Simulation summary

compound; symmetry; case; theory; remark; result
the reaction BH2N(C(CH3)(NCH3))(CH3)* → BHN(C(CH3)(NCH3))(CH3)* + H* on Ni(111); -; -; optB88-vdW//rev-vdW-DF2; "the same calculation in rev-vdW-DF2 missed its lab check; a lower, chelated state may have been missed"; forward activation barrier from the adsorbed reactant 0.24 eV
glassy In₂O₃; -; "O atom (of a hydroxyl; neighbours In at 2.19 Å (which has 6 O), In at 2.27 Å (6 O), In at 2.29 Å (5 O); H at 0.973 Å; 0.97 Å from the defect) at interstitial H (charge -1; as a hydroxyl; nearest metals In at 2.6 Å, In at 2.7 Å, In at 2.7 Å, In at 2.9 Å and In at 3.5 Å)"; r2SCAN; "not checked against measurements; a learned potential made the glass; it may ionize in a larger cell; metals trap two of the electrons, and in HSE06 such forms are almost never as stable as charge +1; includes a lasting rearrangement of the glass; without the cell's charged background, about 0.2 eV higher per unit of positive charge; with the core hole its sign may differ"; "initial-state O 1s core-level binding energy shift relative to the O average in the defect-free film 1.13 eV; O 1s binding energy shift in the initial-state approximation, relative to the same atom without the defect 0.50 eV"
thermal ALD of CuAl2 on Al/Cu-terminated θ-CuAl2(101) from Cu(acac)2, then AlH3(N(CH3)3); -; doses: 10 Pa for 2 s then 100 Pa for 10 s, with 5 s purges, acac: acetylacetonate; a mean-field microkinetic model on RPBE//rev-vdW-DF2 (worse than guessing on published processes); "this model missed its lab check; growth from the precursor alone may be false; the precursor already loosens a ligand as it lands; the model has no sink for the precursor's carbon, so any that stays limits growth; saturation is unsure, as dense layers rebuild the surface; the cycles deposit an excess of the co-reactant's metal, off the film's composition, with solid Al2O3 favoured; the co-reactant alone keeps depositing its own metal"; "net Al growth per cycle at 100 °C 74 atoms/nm²; net Cu growth per cycle at 100 °C 2.5 atoms/nm²; net Al growth per cycle at 300 °C 1800 atoms/nm²; net Cu growth per cycle at 300 °C 1.2 atoms/nm²; net Al growth per cycle at 400 °C 1600 atoms/nm²; net Cu growth per cycle at 400 °C 0.46 atoms/nm²"
reaction of WO₂Cl₂ with CH₃SH to form WO₂(CH₃S)Cl and HCl in the gas phase; -; -; transition-state theory with Eckart tunneling on CCSD(T)//ωB97X-D3(BJ); "the same calculation in ωB97M-V missed its lab check on rates; its basis overbinds saddles with such heavy atoms, so the barrier is probably too low"; "log₁₀ of the rate coefficient in cm³ molecule⁻¹ s⁻¹ at 100 °C in the high-pressure limit -22.1; log₁₀ of the rate coefficient in cm³ molecule⁻¹ s⁻¹ at 200 °C in the high-pressure limit -20.5; log₁₀ of the rate coefficient in cm³ molecule⁻¹ s⁻¹ at 300 °C in the high-pressure limit -19.4; log₁₀ of the rate coefficient in cm³ molecule⁻¹ s⁻¹ at 400 °C in the high-pressure limit -18.7"
amorphous In-Zn oxide (In:Zn = 1:2); -; "In atom (bonded to 5 O; to 6 O without the defect; 2.36 Å from the defect) at an O vacancy (charge +2; the missing O was bonded to 2 In and 2 Zn; nearest metals In at 2.4 Å, In at 2.4 Å, Zn at 2.5 Å, Zn at 2.5 Å and Zn at 2.8 Å)"; HSE06 on r²SCAN geometries; "such values missed their lab check, which had only other elements; a learned potential made the glass; includes a lasting rearrangement of the glass"; ¹¹⁵In quadrupole coupling C_Q (eQV_zz/h) -237 MHz
hexagonal CdS; -; Cd-site Gd (Gd_Cd); r²SCAN+rVV10 with HSE06 band edges; this method missed its lab check; "highest stable charge q 1 e; lower end of the stable charge-state range 0.00 e"
ordered Hf₀.₅Zr₀.₅O₂; Pc; O-site F (F_O), O site, 1 Hf + 2 Zr neighbours at a mean 2.11 Å, net moment 0 μB at charge +1 and 1 μB at charge 0, metastable form at charge +1; DD-r²SCAN; "from an extrapolated curve; such values missed their lab check"; "relaxation energy in charge state 0, from the equilibrium geometry of charge state +1 0.87 eV; Huang–Rhys factor S for relaxation in charge state 0 from the geometry of charge state +1 19"
amorphous In-Zn mixed oxide with a molar In-to-Zn ratio of 2:1; -; "O atom (bonded to 2 In and 1 Zn; to 2 In and 2 Zn without the defect; 3.03 Å from the defect) at interstitial H (charge -1; as a hydroxyl; nearest metals Zn at 2.4 Å, Zn at 2.7 Å, Zn at 2.7 Å, In at 2.8 Å and In at 2.9 Å)"; LAK on r²SCAN geometries; "such values missed their lab check; a learned potential made the glass; it may ionize in a larger cell; metals trap two of the electrons, and in HSE06 such forms are almost never as stable as charge +1; includes a lasting rearrangement of the glass"; ¹⁷O NMR quadrupolar coupling parameter C_Q 4.89 MHz
polar orthorhombic HfO₂; Pca2₁; defect pair of Hf-site Al and Hf-site Ti (Al_Hf–Ti_Hf), spin-1/2 center with charge 0 and roughly C1 symmetry; PBEsol on HSE06 geometries; "a lower, rearranged state exists; the electron may be partly the host's own"; "sum of Al atomic spin populations -0.01 electrons; sum of Hf atomic spin populations -0.01 electrons; sum of O atomic spin populations 1.02 electrons; sum of Ti atomic spin populations 0.00 electrons"
a-In–Ga–Zn–O with cation ratio In:Ga:Zn = 1:4:1; -; "O atom (bonded to 3 Ga and 1 Zn; to 3 Ga without the defect; 3.18 Å from the defect) at an O vacancy holding one H (charge +1; as H on metal; the missing O was bonded to 1 In, 1 Ga and 1 Zn; nearest metals Ga at 1.9 Å, In at 2.1 Å, Zn at 2.2 Å, Ga at 3.5 Å and Zn at 3.6 Å)"; HSE06 on r²SCAN geometries; "such values missed their lab check; a learned potential made the glass; the sign means little, as η is near 1"; ¹⁷O NMR quadrupolar coupling parameter C_Q -2.13 MHz
4H-SiC; P6₃mc; defect pair of Si-site Be and Si-site Be (Be_Si–Be_Si), 4H polytype, charge -1, spin 1/2, on the hexagonal site of Si and the hexagonal site of Si, about C1 symmetry, nucleus: Si with 4 C at 1.87 to 1.89 Å, 1.87 Å from the atom with the most spin; PBEsol on HSE06 geometries; -; site spin magnetisation (Voronoi-cell integration) 0.006 electrons
bare GaAs (110) substrate; -; "surface As atom (bonded to 3 Ga, and to C of the adsorbate; 0.4 Å below the adsorbate-free surface's top heavy atom) beside intact adsorbed hexafluoroacetylacetone (enol), at a coverage of 0.74/nm²"; HSE06 ΔSCF on r²SCAN+rVV10 geometries; its lab check passed, but had no case like this; As 3d5/2 chemical shift referenced to the substrate's own As 3d5/2 line 0.60 eV
gas-phase dissociative electron attachment e⁻ + BMe2(NC4H8) → BMe2⁻ + NC4H8; -; ligand: pyrrolidino; ωB97M-V//ωB97X-D3(BJ); not checked against measurements; E_th (thermochemical, 0 K) 5.30 eV
Mo(PF₃)₅* dissociation to Mo(PF₃)₄* + PF₃* on Mo₅Si₃(110)-Si; -; -; rev-vdW-DF2; this method puts whole depositions too far uphill; ΔE_r (each adsorbed species calculated separately) -1.25 eV
surface reaction WOCl₄_ad → WOCl₃_ad + Cl_ad on Si-terminated WSi₂(112) (tetragonal phase) in the presence of 12.1 coadsorbed O per nm²; -; periodic surface cell of 1.24 square nanometres; r²SCAN+rVV10//rev-vdW-DF2; "the same calculation in rev-vdW-DF2 missed its lab check on clean surfaces' barriers; the barrier may be far too high, as the path may not begin at the reactant's lowest pose; the surface itself rearranges; the layer rearranges into a higher form than its reference, and a lower one may exist; may include a further rebuilding of the surface; a lower path, on which other bonds change too, may exist"; saddle-point energy with respect to the gaseous reactant -0.39 eV
interfacial B in the Cu(111)/Al₂O₃(0001) coincidence interface (alpha polymorph of Al₂O₃, Al-terminated); -; solute coverage 1 atom per 0.72 nm², 13:4 coincidence cell, 13.9° rotation, Al₂O₃ strained -4.2% and -4.2%; r2SCAN; "not checked against measurements; an idealized interface, with no sites tried inside the Al2O3; the cell's two interfaces act on each other across the thin layer; a lower, rearranged form isn't counted; the fracture surfaces are metastable"; interstitial-solute segregation energy to the Cu fracture surface from bulk copper (negative for favorable segregation) -1.35 eV